Simulation summary

C17H13AgClN3O4S (P-1)
functional: r2SCAN+rVV10
mean Bader charge (Ag): 0.62 e
mean Bader charge (C): 0.21 e
mean Bader charge (O): -1.33 e
mean Bader charge (N): -1.36 e
mean Bader charge (H): 0.17 e
mean Bader charge (S): 3.23 e